Formula & Space group & System & Method & Remark & Result & lab value \\
\hline
VSi₂ (vanadium silicide) & P3₁12 & As substitutional on Si, 1 out of 18 & r2SCAN+SOC & doubtful: it includes the strain energy of another functional's geometry & substitution energy 0.6 eV & - \\
MoWS₂Te₂ & P3m1 & Br substitutional on S (next to 3 Mo), 1 out of 8 & DFT (LDA) & doubtful: it includes the strain energy of another functional's geometry & substitution energy 0.9 eV & - \\
GaSe (gallium selenide) & P6₃/mmc & - & PET-MAD-S 1.6 (machine-learned potential) & - & E_f -0.3 eV per atom & GaSe (phase not stated): formation enthalpy = -161.2 kJ/mol \\
Cd₂AsI & P3m1 & - & DFT (LDA) & - & lowest optical phonon frequency at Γ (imaginary shown as negative) 27.14 cm⁻¹ & - \\
Bi₂BrICl₄ & - & 2D form & HSE06@PBE & doubtful & electron affinity 3.9 eV & - \\
CsAg₃S₂ (cesium silver sulfide) & C2/m & - & MACE-MPA-0 (machine-learned potential) & - & E_f -0.4 eV per atom & - \\
YbH₂ (ytterbium hydride) & Pnma & (110) face, 4.4 Å thick & MACE-MPA-0+D3(BJ) (machine-learned potential) & - & surface formation energy 1.3 J m-2 & - \\
EuSe (europium selenide) & Fm3̄m & - & DFT-PBEsol & - & maximum site-projected spin moment 6.568 μB & ordered moment = 6.96 μB (NaCl type, for Eu, extrapolated to 0 K) \\
intermetallic NiCuAl₂ & Cm & - & DFT-PBE & - & lattice parameter along the a axis 8.910 Å; b 2.917 Å; lattice parameter c 4.178 Å; theoretical density 5.690 g/cm³; mean nearest-neighbour (NN) spacing 2.506 Å; lattice angle β of the conventional cell 108.7 deg & - \\
TaNbAsP & Imm2 & (010) surface, 5.1 Å film & DFT-PBEsol & - & surface formation energy 2.8 J m-2 & - \\
B1 CsI(001) surface & - & 11.4 Å thick & DFT-PBEsol & - & electron affinity 1.5 eV & CsI (Pm-3m): electron affinity = 0.1 eV \\
CdSn₅S₆ (cadmium tin sulfide) & Pm & neutral Sn vacancy (site 4 of 5), 24-atom supercell, referenced to the pure elements & DFT-r2SCAN & doubtful: it includes the strain energy of another functional's geometry & E_form 1.2 eV & - \\